Calculated properties

PBEsol on HSE06 geometries run on bixbyite indium oxide (Ia-3, No. 206), Tc at the In position, charge +3, spin 1/2, on the In site with 6 O at a mean 2.19 Å, about C2 symmetry, nucleus: In with 6 O at 2.10 to 2.34 Å, 3.4 Å from the atom with the most spin, mean of 2 alike (remark: the isotropic part lacks core polarization) finished: ¹¹⁵In isotropic hyperfine constant = 184 MHz, b(¹¹⁵In) (A∥ = a + 2b) = 6.77 MHz
HSE06 run on zinc-blende indium phosphide, antisite In on the P sublattice, charge -1, spin 1/2, about Cs symmetry, nucleus: In with 3 P at 2.56 to 2.61 Å and 1 In at 2.65 Å, 2.65 Å from the atom with the most spin, mean of 2 alike (remark: the isotropic part lacks core polarization) finished: ¹¹⁵In isotropic hyperfine constant = 135 MHz, b(¹¹⁵In) (A∥ = a + 2b) = 17.9 MHz